Simulation summary

3C-gallium phosphide, Co_Ga center, 1/27 substitution
functional: DFT (r2SCAN)
length of lattice vector a: 5.440 Å
average distance from the dopant site to its 4 nearest neighbors: 2.265 Å
change in average atomic volume: -0.633 %